We ran r2SCAN on ScZr2Sn in P4/mmm and found that its electrons per atom (filled shells, Sn 5p) is 3.2 and its band centre from the Fermi level (filled shells, Sn 5p) is -2.89 eV.
We ran r2SCAN+rVV10 on Cs4Au2BiAs in Amm2 and found that its electrons per atom (filled shells, Bi 6p) is 4.4, its band centre from the valence band top (filled shells, Bi 6p) is -1.33 eV, its electrons per atom (filled shells, As 4s) is 1.8, its band centre from the valence band top (filled shells, As 4s) is -10.02 eV, its electrons per atom (filled shells, As 4p) is 4.4 and its band centre from the valence band top (filled shells, As 4p) is -1.62 eV.
When Pd4SbAs in Cmc21 is calculated with r2SCAN, the electrons per atom (filled shells, As 4s) is 1.6, the band centre from the Fermi level (filled shells, As 4s) is -11.91 eV, the electrons per atom (filled shells, As 4p) is 3.4 and the band centre from the Fermi level (filled shells, As 4p) is -4.67 eV.
When SmCd2 in P6/mmm is calculated with r2SCAN, the electrons per atom (filled shells, Sm 5d) is 2.7, the band centre from the Fermi level (filled shells, Sm 5d) is -1.66 eV, the electrons per atom (filled shells, Cd 4d) is 9.9 and the band centre from the Fermi level (filled shells, Cd 4d) is -8.99 eV.
We ran r2SCAN+U on Ac3Ni2ScO9 in P-3m1 and found that its electrons per atom (filled shells, Ni 3d) is 8.0, its band centre from the Fermi level (filled shells, Ni 3d) is -3.54 eV, its electrons per atom (filled shells, Sc 3d) is 1.2, its band centre from the Fermi level (filled shells, Sc 3d) is -3.31 eV, its electrons per atom (filled shells, Ac 6d) is 1.0 and its band centre from the Fermi level (filled shells, Ac 6d) is -3.09 eV.
When C12H6N2S3 in P-1 is calculated with r2SCAN+rVV10, the electrons per atom (filled shells, S 3p) is 3.8 and the band centre from the valence band top (filled shells, S 3p) is -3.50 eV.
We ran r2SCAN on Au3GaSb in P21/m and found that its electrons per atom (filled shells, Sb 5s) is 1.8, its band centre from the Fermi level (filled shells, Sb 5s) is -9.49 eV, its electrons per atom (filled shells, Sb 5p) is 3.5 and its band centre from the Fermi level (filled shells, Sb 5p) is -3.27 eV.
When Ba8Pd3Au2 in Cmmm is calculated with r2SCAN, the electrons per atom (filled shells, Ba 5p) is 6.0, the band centre from the Fermi level (filled shells, Ba 5p) is -14.45 eV, the electrons per atom (filled shells, Pd 4d) is 9.7, the band centre from the Fermi level (filled shells, Pd 4d) is -2.77 eV, the electrons per atom (filled shells, Au 5d) is 9.8 and the band centre from the Fermi level (filled shells, Au 5d) is -4.77 eV.